Calculated properties

| Compound | Space group | Case | Theory | Remark | Result |
|---|---|---|---|---|---|
| free-standing HfO$_{2}$ slab (parent phase: monoclinic P21/c, orientation: (001), cation layers: 6) | - | with 1 × (O replaced by 2 F) on each face per 26 Å² cell | r2SCAN+rVV10 | not checked against measurements | interlayer separation Δz between cation planes 1 and 2 (plane 1 at the surface, two-face average) 2.577 Å; interlayer separation Δz between cation planes 2 and 3 (plane 1 at the surface, two-face average) 2.595 Å; interlayer separation Δz between cation planes 3 and 4 (plane 1 at the surface, two-face average) 2.592 Å |
| beta-Si$_{3}$N$_{4}$ | #176 | C at the N position, charge 0, spin 1/2, on the N site with 3 Si at a mean 1.73 Å, about C3h symmetry, nucleus: N with 3 Si at 1.73 to 1.74 Å, 2.88 Å from the atom with the most spin, mean of 6 alike | DD-PBE0 on HSE06 geometries | - | isotropic ¹⁴N hfcc 2.24 MHz; nitrogen-14 anisotropic hyperfine parameter (A∥ − a)/2 0.82 MHz; quadrupolar coupling constant C$_{Q}$ for nitrogen-14 -2.30 MHz; site spin magnetisation (Voronoi-cell integration) 0.012 electrons |
| an isolated pair of neutral S and Co atoms | - | lowest electronic state found, relative to the separate atoms | scalar-relativistic MP2 | not checked against measurements; less sure, as one determinant describes the pair poorly | two-body interaction energy at 0.35 Å separation 2293.6 eV; two-body interaction energy at 1.8 Å separation -2.109 eV |
| InGaZnO$_{4}$ | #10 | P at the O position, Ga and Zn ordered in rows, charge +2, spin 1/2, on the O site with 2 Ga and 2 Zn at a mean 2.03 Å, about C1 symmetry, nucleus: Zn with 3 O at 1.83 to 1.99 Å and 1 P at 2.30 Å, 2.3 Å from the atom with the most spin | HSE06 | this charge is never the stable one | ⁶⁷Zn quadrupolar coupling constant C$_{Q}$ -45.8 MHz; quadrupolar asymmetry parameter η$_{Q}$ 0.82; site spin magnetisation (Voronoi-cell integration) 0.116 electrons; atomic s spin population ρ$_{s}$ (PAW sphere) 0.007 electrons; p-projected spin magnetization within the atom's PAW sphere 0.042 electrons; d-projected spin magnetization within the atom's PAW sphere 0.037 electrons |
| C(111) surface | #227 | 18.5 Å slab, cut between atomic planes 1.54 Å apart, reconstructed in a cell of 2.52 × 4.36 Å | r2SCAN | may be a surface state | E$_{vac}$ − E$_{HOMO}$ 5.00 eV |
| a stack of MoS2, WS2 and WS2 (bottom to top) in AbA CaC AcA stacking | - | sites lettered from the bottom, anions in capitals, strained to a common lattice | rev-vdW-DF2 | not checked against measurements | interplanar spacing across the van der Waals gap between layers 1 and 2 from the bottom 3.032 Å; interplanar spacing across the van der Waals gap between layers 2 and 3 from the bottom 3.058 Å |
| clean AlN(10$\bar{1}$0) slab | - | S atom (in SH; bonded to H, and to Al of the surface) of reacted H2S (split into SH (on Al) and H (on N)), coverage 1.08 per nm² | r2SCAN ΔSCF on r2SCAN+rVV10 geometries | its lab check passed, but had no case like this; other products may be lower | S 2p3/2 XPS binding energy referred to the vacuum level of the surface before adsorption and calibrated to a single measured peak 166.68 eV |
| GaEt3 adsorbed on Si(100)-(2×1), with one F on each dimer atom | - | coverage 0.85 per nm², intact | RPBE-D3//r2SCAN+rVV10 | not checked against measurements; at best metastable, as a reacted form is lower in r2SCAN+rVV10 | E$_{ads}$ (negative for stable adsorption) -0.38 eV |